Simulation summary

Task: estimate the r²SCAN result for trigonal SrMgZnF6 [P312, #149] (+0.5% equibiaxial strain in (0001)).
Answer: mean atomic volume 14 Å³/atom

Task: estimate the PBEsol result for tetragonal Pb2HfNbSe6 [P4/mmm, #123].
Answer: mean atomic volume 26 Å³/atom